Calculated properties

With GGA-PBE, we obtain for Pb2FeNbO6 (Fm-3m) (AFM, alternating (001) planes) a mean atomic volume of 13.2 A^3/atom.